Calculated properties

YSb₇ in Pm, #6, distant pair | HSE06 hybrid DFT (remark: doubtful: it includes the strain energy of another functional's geometry) | pair interaction energy (negative = attractive): -0.323 eV
Nb₁₁ReAl₄ in Immm, #71, closely spaced impurity pair | SOGGA11 (remark: doubtful: it includes the strain energy of another functional's geometry) | pair interaction energy (negative = attractive): -0.001 eV
Rh₄ScSn₇ in Immm, #71, closely spaced impurity pair | HSE06 hybrid DFT (remark: doubtful: it includes the strain energy of another functional's geometry) | pair interaction energy (negative = attractive): 0.109 eV
Sr₆Y₃CdAg₅ in Cmmm, #65, closely spaced impurity pair | GGA-PBEsol (remark: doubtful) | pair interaction energy (negative = attractive): -0.006 eV
Mg₂Cd₄Zn₂PTe₇ in R3m, #160, middle impurity pair | PET-OMat-S (machine-learned potential) | pair interaction energy (negative = attractive): 0.568 eV
Bi₂CN₁₇ in P1, #1, closely spaced impurity pair | DFT-LDA (remark: doubtful: it includes the strain energy of another functional's geometry) | pair interaction energy (negative = attractive): -1.770 eV
LiW₁₅ in R-3m, #166, distant pair | r2SCAN+SOC (remark: doubtful: it includes the strain energy of another functional's geometry) | pair interaction energy (negative = attractive): 0.107 eV
Mg2Zn5CdSe8 in I-4m2, far pair | DFT-LDA (remark: doubtful: it includes the strain energy of another functional's geometry) | pair interaction energy (negative = attractive): -0.029 eV